DFT results

crystal & space group & system & method & result \\
\hline
Ta7PbW8 & C2/m, No. 12 & large pair separation & r²SCAN & density of states within about 0.4 eV of the Fermi level 0.650 states/eV per atom \\
NbAu2 & P6/mmm, No. 191 & Ni on the Nb site (Ni_Nb), 1-in-9 replacement & HSE & density of states within about 0.4 eV of the Fermi level 0.310 states/eV per atom \\
SiTe & C2, No. 5 & ultrathin sheet, 2-layer slab & rVV10 & ionization energy 4.30 eV \\
Sc3HfPd4(11-20) & R-3m, No. 166 & slab thickness = 11.6 Å & r2SCAN+SOC & density of states within about 0.2 eV of the Fermi level 0.688 states/eV per atom \\
rock-salt MgSe & Fm-3m, No. 225 & Sn on the Se site (Sn_Se), 1-in-27 replacement & PET-OMat-S (machine-learned potential) & substitution energy 4.54 eV \\
LuY2Co9 & R-3m, No. 166 & - & r²SCAN & density of states within about 0.4 eV of the Fermi level 0.888 states/eV per atom; spin polarisation near the Fermi level -57.94 %; largest spin moment on one atom 1.771 μB \\
ZrNbRuC(11-20) & P-6m2, No. 187 & slab thickness = 7.8 Å & GGA-PBEsol & density of states within about 0.2 eV of the Fermi level 0.587 states/eV per atom \\
α-UO3(10-10) & P-3m1, No. 164 & slab thickness = 19.5 Å & r²SCAN & ionization energy 7.70 eV \\